r2SCAN meta-GGA gives Ag2AuGe2Si3P6 [Cm] a G of 33 GPa and an E of 88 GPa. r2SCAN+U predicts that Li2ZnTiO4 [I-42m] has a G of 42 GPa and an E of 109 GPa. r2SCAN meta-GGA gives Bi4Fe3CrO12 [P1] a G of 49 GPa and an E of 124 GPa. r2SCAN meta-GGA predicts that SrTa3O8 [Cmmm] has a G of 97 GPa and an E of 251 GPa. r2SCAN meta-GGA gives Zn2AlO2N [Cmc21] a G of 66 GPa and an E of 175 GPa. r2SCAN+U gives Mg4W2O9 [C2/c] a G of 77 GPa and an E of 198 GPa. r2SCAN meta-GGA predicts that CoBe5 [F-43m] has a G of 146 GPa and an E of 332 GPa. r2SCAN meta-GGA predicts that CaAs2O6 [Pnma] has a G of 125 GPa and an E of 304 GPa. r2SCAN+rVV10 predicts that MgAl2Te4 [P-42m] has a G of 17 GPa and an E of 45 GPa. r2SCAN meta-GGA predicts that K2Ta2O5 [P42/mmc] has a G of 105 GPa and an E of 262 GPa. r2SCAN+U gives ZrWO4 [I41/amd] a G of 143 GPa and an E of 366 GPa. r2SCAN meta-GGA predicts that ScMg3B8 [P6/mmm] has a G of 137 GPa and an E of 321 GPa. r2SCAN meta-GGA gives wolframite-type gallium niobate a G of 82 GPa and an E of 219 GPa. r2SCAN meta-GGA predicts that Hf2Zr2CN3 [R-3m] has a G of 175 GPa and an E of 430 GPa. r2SCAN meta-GGA gives NaGdTaNbO7 [Imma] a G of 102 GPa and an E of 251 GPa. r2SCAN meta-GGA predicts that Ba2CaMg2As2F4 [I4/mmm] has a G of 25 GPa and an E of 65 GPa. r2SCAN meta-GGA predicts that Rb2MgCl4 [Pnma] has a G of 4 GPa and an E of 10 GPa. r2SCAN meta-GGA predicts that LaMnAsO6 [P312] has a G of 67 GPa and an E of 177 GPa. r2SCAN+rVV10 predicts that terbium diantimonide [Cmce] has a G of 37 GPa and an E of 93 GPa. r2SCAN meta-GGA gives Cd5GeAs2S4 [P-4m2] a G of 20 GPa and an E of 54 GPa. r2SCAN meta-GGA predicts that fluorite-type PtGa2 [Fm-3m] has a G of 24 GPa and an E of 69 GPa. r2SCAN meta-GGA predicts that HgSi3C3 [Pm-3n] has a G of 154 GPa and an E of 358 GPa. r2SCAN meta-GGA predicts that Sc3Al8Ge [Pmmm] (NM calculation) has a G of 60.8 GPa and an E of 149 GPa. r2SCAN meta-GGA predicts that molybdenum tetraboride [Immm] has a G of 254 GPa and an E of 588 GPa. r2SCAN meta-GGA gives Sr2TiTaO6 [Fm-3m] a G of 108 GPa and an E of 271 GPa. r2SCAN+U gives FeInO3 [Pnma] a G of 82 GPa and an E of 216 GPa. r2SCAN+rVV10 predicts that C22H3 [P-1] has a G of 109 GPa and an E of 261 GPa. GGA-PBEsol predicts that TiNb6Al [R-3m] has a G of 48 GPa and an E of 131 GPa. r2SCAN meta-GGA gives CaBi2O6 [P42/mnm] a G of 58 GPa and an E of 150 GPa. r2SCAN meta-GGA predicts that Sc2Nb2C3 [P4/mmm] has a G of 142 GPa and an E of 348 GPa. r2SCAN meta-GGA gives TiFe6Co [I4/mmm] a G of 81 GPa and an E of 210 GPa. r2SCAN+rVV10 predicts that AgBi5Te2 [P-3m1] has a G of 17 GPa and an E of 45 GPa.